Compound  Space group  Functional  Remark  Result
orthorhombic cobalt phosphoselenide (CoPSe)  Pbca, orthorhombic  HSE06 + SOC  -  undoped carriers of each sign (900 K) 2e+16 per cm³
α-cadmium diphosphide  -  r²SCAN + SOC  -  undoped carriers of each sign (900 K) 9.2e+15 per cm³
monoclinic Bi1 Te2  C2/m, monoclinic  r²SCAN + SOC  The undoped crystal's own electrons and holes change the coefficient by 10 μV/K or more up to 10¹⁹ per cm³ at 300 K, up to 10¹⁹ at 600 K and up to 10²⁰ at 900 K, and the second set's often at heavier doping and lower temperature too. Those values hang on the gap, and on giving electrons and holes the same relaxation time. r2SCAN usually makes a gap too narrow. HSE06 gives these bands a gap of 0.15 eV  undoped carriers of each sign (300 K) 1.1e+18 per cm³; undoped carriers of each sign (600 K) 8.6e+18 per cm³; undoped carriers of each sign (900 K) 3.3e+19 per cm³
orthorhombic Ag1 La1 S1 Se2 Sr1  Cmcm, orthorhombic  r²SCAN + SOC  -  undoped carriers of each sign (900 K) 8.2e+14 per cm³
half-Heusler ZrNiGe  F-43m  r²SCAN + SOC  The undoped crystal's own electrons and holes change the coefficient by 10 μV/K or more up to 10¹⁸ per cm³ at 600 K and up to 10¹⁹ at 900 K, and the second set's often at heavier doping and lower temperature too. Those values, of which some even have their sign reversed, hang on the gap, and on giving electrons and holes the same relaxation time. HSE06 gives these bands a gap of 0.82 eV  undoped carriers of each sign (600 K) 1.1e+17 per cm³; undoped carriers of each sign (900 K) 2.8e+18 per cm³
trigonal strontium digermanide (SrGe$_{2}$)  P$\bar{3}$m1, trigonal  HSE06 + SOC  -  undoped carriers of each sign (300 K) 1.6e+20 per cm³; undoped carriers of each sign (600 K) 1.8e+20 per cm³; undoped carriers of each sign (900 K) 2.2e+20 per cm³
cubic As1 Au1 Ba2  Fm$\bar{3}$m, cubic  HSE06 + SOC  -  undoped carriers of each sign (600 K) 2.2e+16 per cm³; undoped carriers of each sign (900 K) 7e+17 per cm³
tetragonal As4 Be1 Sn2 Zn1  I$\bar{4}$, tetragonal  HSE06 + SOC  -  undoped carriers of each sign (600 K) 3.5e+14 per cm³; undoped carriers of each sign (900 K) 3.4e+16 per cm³
orthorhombic Au2 Ca1 S4 Sn1  I222, orthorhombic  r²SCAN + SOC  -  undoped carriers of each sign (900 K) 1.4e+16 per cm³
Ti$_{2}$CS MAX phase  -  r²SCAN + SOC  The undoped crystal's own electrons and holes change the coefficient by 10 μV/K or more up to 10²¹ per cm³ at 300 K, up to 10²¹ at 600 K and up to 10²¹ at 900 K, and the second set's often at heavier doping and lower temperature too. Those values, of which some even have their sign reversed, hang on the overlap, and on giving electrons and holes the same relaxation time. r2SCAN can close a real gap  undoped carriers of each sign (300 K) 9.2e+20 per cm³; undoped carriers of each sign (600 K) 1.2e+21 per cm³; undoped carriers of each sign (900 K) 1.5e+21 per cm³
CaBiCuS3  P21/m  HSE06 + SOC  -  undoped carriers of each sign (600 K) 1.7e+15 per cm³; undoped carriers of each sign (900 K) 1.5e+17 per cm³
Sr3GeO  Pnma  HSE06 + SOC  -  undoped carriers of each sign (600 K) 2.2e+16 per cm³; undoped carriers of each sign (900 K) 5.1e+17 per cm³
monoclinic ordered ZrTe$_{0.5}$S$_{1.5}$  C2/m, monoclinic  r²SCAN + SOC  The undoped crystal's own electrons and holes change the coefficient by 10 μV/K or more up to 10¹⁹ per cm³ at 300 K, up to 10²⁰ at 600 K and up to 10²⁰ at 900 K, and the second set's often at heavier doping and lower temperature too. Those values hang on the gap, and on giving electrons and holes the same relaxation time. r2SCAN usually makes a gap too narrow. HSE06 gives these bands a gap of 0.39 eV  undoped carriers of each sign (300 K) 4.3e+18 per cm³; undoped carriers of each sign (600 K) 3.2e+19 per cm³; undoped carriers of each sign (900 K) 8.3e+19 per cm³
monoclinic As2 Be1  C2/c, monoclinic  r²SCAN + SOC  The undoped crystal's own electrons and holes change the coefficient by 10 μV/K or more up to 10¹⁸ per cm³ at 600 K and up to 10¹⁹ at 900 K, and the second set's often at heavier doping and lower temperature too. Those values hang on the gap, and on giving electrons and holes the same relaxation time. r2SCAN usually makes a gap too narrow. HSE06 gives these bands a gap of 0.92 eV  undoped carriers of each sign (300 K) 2.7e+14 per cm³; undoped carriers of each sign (600 K) 2.1e+17 per cm³; undoped carriers of each sign (900 K) 2.8e+18 per cm³
1T-platinum diselenide  -  r²SCAN + SOC  The undoped crystal's own electrons and holes change the coefficient by 10 μV/K or more up to 10²⁰ per cm³ at 300 K, up to 10²⁰ at 600 K and up to 10²¹ at 900 K, and the second set's often at heavier doping and lower temperature too. Those values, of which some even have their sign reversed, hang on the overlap, and on giving electrons and holes the same relaxation time. r2SCAN can close a real gap. HSE06 gives these bands no gap  undoped carriers of each sign (300 K) 8.9e+19 per cm³; undoped carriers of each sign (600 K) 1.5e+20 per cm³; undoped carriers of each sign (900 K) 2.5e+20 per cm³
chalcopyrite cadmium silicon phosphide  -  r²SCAN + SOC  -  undoped carriers of each sign (900 K) 2.8e+15 per cm³
monoclinic Au2 Hf1 Te3  C2/m, monoclinic  r²SCAN + SOC  The undoped crystal's own electrons and holes change the coefficient by 10 μV/K or more up to 10¹⁹ per cm³ at 600 K and up to 10²⁰ at 900 K, and the second set's often at heavier doping and lower temperature too. Those values, of which some even have their sign reversed, hang on the gap, and on giving electrons and holes the same relaxation time. r2SCAN usually makes a gap too narrow. HSE06 gives these bands a gap of 0.71 eV  undoped carriers of each sign (300 K) 1.2e+16 per cm³; undoped carriers of each sign (600 K) 2.6e+18 per cm³; undoped carriers of each sign (900 K) 2e+19 per cm³
Ag2In2SiSe6  Cc  r²SCAN + SOC  The undoped crystal's own electrons and holes change the coefficient by 10 μV/K or more up to 10¹⁸ per cm³ at 900 K, and the second set's often at heavier doping and lower temperature too. Those values hang on the gap, and on giving electrons and holes the same relaxation time. r2SCAN usually makes a gap too narrow. HSE06 gives these bands a gap of 1.41 eV  undoped carriers of each sign (600 K) 5.3e+15 per cm³; undoped carriers of each sign (900 K) 2.1e+17 per cm³
rhombohedral ordered HgSe$_{0.8}$S$_{0.2}$  R3m, rhombohedral  HSE06 + SOC  -  undoped carriers of each sign (300 K) 1.2e+18 per cm³; undoped carriers of each sign (600 K) 4.3e+18 per cm³; undoped carriers of each sign (900 K) 9.5e+18 per cm³
orthorhombic Rb2 Se2 Te1  Cmc2$_{1}$, orthorhombic  r²SCAN + SOC  The undoped crystal's own electrons and holes change the coefficient by 10 μV/K or more up to 10¹⁹ per cm³ at 900 K, and the second set's often at heavier doping and lower temperature too. Those values hang on the gap, and on giving electrons and holes the same relaxation time. r2SCAN usually makes a gap too narrow. HSE06 gives these bands a gap of 1.41 eV  undoped carriers of each sign (600 K) 1.2e+16 per cm³; undoped carriers of each sign (900 K) 5.5e+17 per cm³
AgCuHgGeS4  I-4  r²SCAN + SOC  The undoped crystal's own electrons and holes change the coefficient by 10 μV/K or more up to 10¹⁸ per cm³ at 300 K, up to 10¹⁹ at 600 K and up to 10²⁰ at 900 K, and the second set's often at heavier doping and lower temperature too. Those values, of which some even have their sign reversed, hang on the gap, and on giving electrons and holes the same relaxation time. r2SCAN usually makes a gap too narrow. HSE06 gives these bands a gap of 1.03 eV  undoped carriers of each sign (300 K) 3.3e+16 per cm³; undoped carriers of each sign (600 K) 1.5e+18 per cm³; undoped carriers of each sign (900 K) 7.7e+18 per cm³
tetragonal Ag3 Ga3 Se8 Si1  P$\bar{4}$, tetragonal  r²SCAN + SOC  -  undoped carriers of each sign (900 K) 6.5e+15 per cm³
tetragonal La2 O5 Re1  I4/m, tetragonal  r²SCAN + SOC  The undoped crystal's own electrons and holes change the coefficient by 10 μV/K or more up to 10¹⁹ per cm³ at 900 K, and the second set's often at heavier doping and lower temperature too. Those values hang on the gap, and on giving electrons and holes the same relaxation time. r2SCAN usually makes a gap too narrow. HSE06 gives these bands a gap of 1.98 eV  undoped carriers of each sign (600 K) 2.1e+16 per cm³; undoped carriers of each sign (900 K) 1.3e+18 per cm³
tetragonal cadmium diarsenide (CdAs$_{2}$)  I4$_{1}$22, tetragonal  r²SCAN + SOC  The undoped crystal's own electrons and holes change the coefficient by 10 μV/K or more up to 10¹⁸ per cm³ at 600 K and up to 10¹⁹ at 900 K, and the second set's often at heavier doping and lower temperature too. Those values, of which some even have their sign reversed, hang on the gap, and on giving electrons and holes the same relaxation time. r2SCAN usually makes a gap too narrow. HSE06 gives these bands a gap of 0.93 eV  undoped carriers of each sign (300 K) 3.2e+13 per cm³; undoped carriers of each sign (600 K) 6.4e+16 per cm³; undoped carriers of each sign (900 K) 1.1e+18 per cm³